Computed values

crystal & symmetry & system & functional & remark & result \\
\hline
amorphous HfO2 with 6.7 OH per nm² & - & reaction [C2H5O]* + HfI4 → I* + [C2H5O]HfI3 at a full inhibitor layer of ethanol (bound by EtOH + OH* → C2H5O* + H2O; 5.9 per nm²), 1.19 nm² cell, gas at 10 Pa & transition-state theory on ωB97M-V//r2SCAN+rVV10 & not checked against measurements; from a constrained structure, not a true saddle; in the adsorbed product the ligand only bridges to the surface; one patch of a glass that a learned potential made; other bonds change too; the products lie above the transition state; with estimated vibrations & log10 of the net rate per site in s⁻¹, ignoring competing reactions (150 °C) 3.9; log10 of the net rate per site in s⁻¹, ignoring competing reactions (250 °C) 3.8; log10 of the net rate per site in s⁻¹, ignoring competing reactions (350 °C) 3.8 \\
SiH$_{3}$⁻ formation via Ga atom loss upon electron attachment to gas-phase Ga(SiH$_{3}$) & - & - & CCSD(T)//ωB97X-D3(BJ) & not checked against measurements & thermochemical threshold energy at 0 K 0.87 eV \\
an adlayer of tmeda on Co/Si-terminated CoSi2(110) & - & 1.21 nm² cell, tmeda: tetramethylethylenediamine & rev-vdW-DF2 & - & work function (0.8 per nm²) 3.61 eV; mean Bader charge per adsorbate (0.8 per nm²) 0.10 e; work function (1.6 per nm²) 2.88 eV; mean Bader charge per adsorbate (1.6 per nm²) 0.02 e; work function (2.5 per nm²) 3.02 eV; mean Bader charge per adsorbate (2.5 per nm²) 0.00 e \\
a free-standing (-111) film of 6 cation layers cut from monoclinic (P21/c) HfO2 & - & bare, doped with 2 Lu for Hf and 1 O vacancy per 44 Å² cell, dopants in the outermost cation layer & one-shot HSE06 on r2SCAN+rVV10 orbitals and geometries & not checked against measurements & solution energy (taking up bixbyite Lu2O3 and giving off monoclinic HfO2) -0.186 eV per Lu \\
GaCl adsorbed on bare Cu(111) & - & coverage 1.14 per nm², intact & r2SCAN+rVV10 & - & shortest bond from adsorbate Ga to surface Cu 2.39 Å; largest change in Ga-Cl bond length on adsorption -0.080 Å \\
beta-Si$_{3}$N$_{4}$ & P6$_{3}$/m & Mg$_\text{Si}$-H$_\text{i}$ pair, charge 0, spin 1/2, about Cs symmetry, nucleus: N with 2 Si at 1.73 to 1.74 Å and 1 Mg at 1.94 Å, with the most spin & r2SCAN on HSE06 geometries & - & quadrupole coupling eQVzz/h of ¹⁴N 4.36 MHz; net spin on the atom (in its Voronoi cell) 0.658 electrons \\
clean W(110) & - & reaction Ru(tmm)(CO)3 → Ru(tmm)(CO)2* + CO* (Ru(tmm)(CO)3 = tricarbonyl(trimethylenemethane)ruthenium) at a full inhibitor layer of pyridine (bound by pyridine → C5H4N* + ½ H2; 4.7 per nm²), in-plane cell area 1.48 nm² & optB88-vdW//r2SCAN+rVV10 & not checked against measurements; the inhibitors move aside, over an unknown barrier & reaction energy (from the separated reactants to the adsorbed products) 0.14 eV \\
gas-phase dissociation Ti(OMe)2⁻ → Ti(OMe)⁻ + OCH3 & - & - & ωB97M-V//ωB97X-D3(BJ) & not checked against measurements & dissociation energy at 0 K 4.69 eV \\
unsupported 8-cation-layer ZrO$_{2}$ (112) slab cleaved from the tetragonal P42/nmc phase & - & clean surfaces, biaxial strain ε = -3%, indices of the 3.6 × 3.6 × 5.2 Å bulk cell & r2SCAN+rVV10 & not checked against measurements; it may have no barrier to the lower form; only metastable & mean cation Bader charge in cation layer 1 (counted from the surface, mean of both faces) 2.61 e; mean cation Bader charge in cation layer 2 (counted from the surface, mean of both faces) 2.65 e; mean cation Bader charge in cation layer 3 (counted from the surface, mean of both faces) 2.69 e; mean cation Bader charge in cation layer 4 (counted from the surface, mean of both faces) 2.68 e \\
α-quartz SiO$_{2}$ & - & C$_\text{Si}$-O$_\text{i}$ pair, charge +1, C1 symmetry, local vibrational mode: the highest of 2 & RPBE at r2SCAN's lattice & its lab check passed, but had no case like this & harmonic wavenumber 1475 cm-1 \\
amorphous In-Ga-Zn oxide (In:Ga:Zn = 10:1:1) & - & O atom (bonded to 4 In at 2.10 to 2.35 Å), defect-free, quenched sample 3 & r2SCAN with semicore states & such values missed their lab check; a learned potential made the glass & quadrupole coupling C_Q of ¹⁷O -2.41 MHz \\
GaAs & F-43m & ordered alloy with B on 1 of 8 Ga sites, neutral Ga7BAs8 cell of symmetry F-43m, in shear on (111) along [11-2], other stresses relaxed & PBEsol & - & true shear stress (at 21% shear strain) 4.96 GPa; true shear stress (at 24.5% shear strain) 5.10 GPa; true shear stress (at 28% shear strain) 5.08 GPa; true shear stress (at 31.5% shear strain) 4.99 GPa \\
Ru(0001), with a quarter layer of O in hcp hollows (2×2) & - & Cl atom (bonded to Mo, and to 2 Ru of the surface) of intact adsorbed MoOCl4, coverage 0.99 per nm² & RPBE ΔSCF on r2SCAN+rVV10 geometries & its lab check passed, but had no case like this; at best metastable, as a reacted form is lower & core-level Cl 2p3/2 binding energy (from the Fermi level, calibrated to one measured line) 198.84 eV \\
non-crystalline In–Ga–Zn oxide with [In]:[Ga]:[Zn] = 5:1:6 & - & O atom (bonded to 2 In and 2 Zn; 2.42 Å from the defect) at an O vacancy holding two H (charge +2; as one H on metal and a hydroxyl; the missing O was bonded to 1 In and 3 Zn; nearest metals Zn at 1.8 Å, In at 2.0 Å, Zn at 2.4 Å, Zn at 2.4 Å and In at 3.6 Å) & r²SCAN & not checked against measurements; a learned potential made the glass; includes a lasting rearrangement of the glass; without the cell's charged background, about 0.2 eV higher per unit of positive charge; with the core hole its sign may differ & initial-state O 1s binding-energy shift (relative to its element's mean in the defect-free film) 0.28 eV; initial-state O 1s binding-energy shift (relative to the same atom without the defect) 0.64 eV \\
gas-phase reaction WCl5 + Si(OOH)(OSiH3)3 → W(OOSi(OSiH3)3)Cl4 + HCl & - & second reactant: a molecular model of a hydroperoxide; surface modeled: silica & r2SCAN-D4//ωB97X-D3(BJ) & not checked against measurements; the new group bends back onto the metal, which a surface may not allow; strong spin-orbit coupling is left out & reaction enthalpy at 298 K -33.3 kJ/mol \\
clean InP(001)-2×4 with mixed dimers & - & reaction H2O(g) → OH* + H* (dissociative adsorption; OH goes to the In atom and H to the P atom) at the two atoms of one dimer (bare In and bare P), 2.77 nm² cell & r2SCAN+rVV10 & - & zero-point correction to the activation barrier (from the adsorbed state) -0.17 eV; zero-point correction to the transition-state energy (relative to the separated reactants) -0.08 eV; zero-point correction to the adsorption energy before reaction 0.08 eV; zero-point correction to the reaction energy (from the separated reactants to the product) -0.03 eV \\